{"formula": "hexagonal titanium(III) nitride", "sg": "P63/mmc, no. 194", "xc": "PBEsol", "min. optical phonon freq. at Γ (imag. as negative) [1/cm]": 247.5}
{"formula": "tetragonal AlCoRuTa", "sg": "P4mm, no. 99", "case": "+1.5% biaxial (001) strain at constant perpendicular cell length", "xc": "PBEsol", "min. optical phonon freq. at Γ (imag. as negative) [1/cm]": 133.1}
{"formula": "rhombohedral mercury dichloride", "sg": "R-3m, no. 166", "xc": "rev-vdW-DF2", "min. optical phonon freq. at Γ (imag. as negative) [1/cm]": 66.41}
{"formula": "MnCoB2", "sg": "I-4m2", "xc": "PET-OMat-S (machine-learned potential)", "min. optical phonon freq. at Γ (imag. as negative) [1/cm]": 184.8}
{"formula": "Cd7S5Se2", "sg": "R3m", "xc": "Stillinger-Weber (force field)", "min. optical phonon freq. at Γ (imag. as negative) [1/cm]": 35.68}
{"formula": "rhombohedral Ga4TeSe2S", "sg": "R3m, no. 160", "xc": "LDA", "min. optical phonon freq. at Γ (imag. as negative) [1/cm]": 20.89}
{"formula": "tetragonal tin antimonide", "sg": "P4/mmm, no. 123", "case": "[110] axis strained uniaxially by +1.5%", "xc": "PET-OMAD-S (machine-learned potential)", "min. optical phonon freq. at Γ (imag. as negative) [1/cm]": 31.07}
{"formula": "PbSiC2", "sg": "P3m1", "case": "on the lattice of SnSiC2", "xc": "r2SCAN", "min. optical phonon freq. at Γ (imag. as negative) [1/cm]": 137.7, "orientationally averaged electronic relative permittivity ε_r,∞": 9.046, "long-wavelength index of refraction (isotropic average)": 3.008}
{"formula": "tetragonal Ni4FeMn3", "sg": "P4/mmm, no. 123", "xc": "PET-OMat-S (machine-learned potential)", "min. optical phonon freq. at Γ (imag. as negative) [1/cm]": 88.46}
{"formula": "TaNiSi", "sg": "F-43m", "xc": "PBE", "min. optical phonon freq. at Γ (imag. as negative) [1/cm]": 229.0}
{"formula": "tetragonal AlGaIn2Sb4", "sg": "P-4m2, no. 115", "xc": "MACE-MPA-0 (machine-learned potential)", "min. optical phonon freq. at Γ (imag. as negative) [1/cm]": 42.62}
{"formula": "cubic cesium hexafluorostannate(IV)", "sg": "Fm-3m, no. 225", "xc": "PET-MAD-S 1.6 (machine-learned potential)", "min. optical phonon freq. at Γ (imag. as negative) [1/cm]": 68.54}
{"formula": "monoclinic HgCd2BeS4", "sg": "Pm, no. 6", "xc": "revPBE", "remark": "doubtful", "min. optical phonon freq. at Γ (imag. as negative) [1/cm]": 30.01}
{"formula": "GaTe", "case": "sheet, +0.8% biaxial strain in its plane", "xc": "PET-OMat-S+D3(BJ) (machine-learned potential)", "min. optical phonon freq. at Γ (imag. as negative) [1/cm]": 40.91}
{"formula": "trigonal ordered Cd0.25Zn0.75S", "sg": "P3m1, no. 156", "xc": "Stillinger-Weber (force field)", "min. optical phonon freq. at Γ (imag. as negative) [1/cm]": 58.21}
{"formula": "tetrataenite (FeNi)", "case": "(001) biaxial strain, ε = -3%", "xc": "PET-OMat-S (machine-learned potential)", "min. optical phonon freq. at Γ (imag. as negative) [1/cm]": 215.3}